Ca4Pd3Ge in Pmm2, #25 | DFT (r2SCAN) | nearest-neighbour Pd–Ge distance: 2.53 angstrom | shortest Pd–Pd distance: 2.76 angstrom | nearest-neighbour Ca–Pd distance: 2.93 angstrom
BaLaNiSe3 in Cmcm, #63 | DFT (r2SCAN) (remark: With all its spins parallel, the crystal lies 43 meV per spin above this order in r2SCAN+rVV10, which is far more than in the model. So its spins don't follow the model, and none of these values can be relied on) | average nickel spin moment with its induced spin polarisation included: 0.99 μ_B
Hf3Rh2PdGaAl2 in Amm2 | DFT (r2SCAN) | average volume of hafnium atoms by Bader partitioning: 13.9 Å^3 | average volume of rhodium atoms by Bader partitioning: 24.4 Å^3 | average volume of palladium atoms by Bader partitioning: 25.1 Å^3 | average volume of gallium atoms by Bader partitioning: 16.3 Å^3 | average volume of aluminum atoms by Bader partitioning: 9.9 Å^3
C8H8BrN3O2S in P-1, #2 | r²SCAN+rVV10 shifted to the HSE06 gap | direct absorption onset at α = 1 μm⁻¹: 3.88 eV | calculated E_onset − E_g: 0.03 eV | direct absorption onset at α = 10 μm⁻¹: 3.96 eV | linear absorption coefficient (direct transitions, 589 nm): 0.00 per μm | ideal solar conversion efficiency of a 0.5 micron thick PV cell without phonon-assisted absorption: 0.1 %
PrIrP in I41md, #109 | DFT (r2SCAN) | mean Bader charge on praseodymium atoms: 1.69 e | mean Bader charge on iridium atoms: -1.00 e | mean Bader charge on phosphorus atoms: -0.69 e
HgGeSe in C2/m, #12 | r²SCAN+rVV10 | mean Bader charge on mercury atoms: 0.01 e | mean Bader charge on germanium atoms: 0.64 e | mean Bader charge on selenium atoms: -0.65 e
C3H12CuN2O9S in P-1 | r²SCAN+rVV10 | VBM offset between the two spin channels: 0.56 eV | opposite-spin conduction band edge above the CBM: 2.47 eV
LaPdSn2 in P21/m, #11 | DFT (r2SCAN) | La-site V_zz: 5.00 ×10²¹ V/m² | La-site field-gradient asymmetry parameter: 0.38 | magnitude of the La quadrupole coupling constant: 24.9 MHz | highest zero-field quadrupole resonance frequency of the La nuclei: 5.25 MHz | Pd-site V_zz: -1.54 ×10²¹ V/m² | Pd-site field-gradient asymmetry parameter: 0.09
Zr2CuAs4 in P-4m2 | DFT (r2SCAN) | unscreened free-electron (Drude) plasma energy: 4.72 eV | minimum unscreened plasma energy over polarizations: 1.75 eV | lowest volume plasmon energy E_p: 18.33 eV | negative of the ratio of the real to the imaginary part of the permittivity at 633 nm: 0.01 | solar absorptivity of the opaque material: 43 % | VLT (10 nm film): 22 %
Ba2EuAlO5 in P21 | hybrid DFT (HSE06) | calculated minimum direct band gap: 3.57 eV
Ni3PaO6 in R3, #146 | hybrid DFT (HSE06) | calculated minimum direct band gap: 1.63 eV | calculated E_g (with SOC): 1.49 eV
SrCuAu in P-6m2, #187 | DFT (r2SCAN) | Re ε_r at 633 nm wavelength: -4.5 | ε_2 at 633 nm: 12